DFT results

monoclinic Nb2CP2 in C2/m, No. 12 | HSE06+D3(BJ) | formation energy per atom: -0.65 eV per atom
Ca3AlAsO3 in P63/mmc | MACE-MPA-0 (machine-learned potential) | formation energy per atom: -2.33 eV per atom
Al2Ir in C2/m | DFT (r2SCAN) | formation energy per atom: -0.60 eV per atom
monoclinic TaNbO2I6 in Cm, No. 8 | r²SCAN+D3(BJ)-ATM (remark: doubtful: it includes the strain energy of another functional's geometry) | formation energy per atom: -1.44 eV per atom
tetragonal LiCuIn2Te4 in I-42m, No. 121 | hybrid DFT (HSE06) | formation energy per atom: -0.59 eV per atom
ZnSnAs2 in R3m | DFT (LDA) | formation energy per atom: -0.12 eV per atom [experiment: ZnSnAs2 (I-42d): formation enthalpy -58.6 kJ/mol]
tetragonal TaNbAu in P4/nmm, No. 129 | AM05 | formation energy per atom: -0.11 eV per atom
orthorhombic AgHg2InTe2Se2 in Fmm2, No. 42 | DFT (r2SCAN) | formation energy per atom: -0.33 eV per atom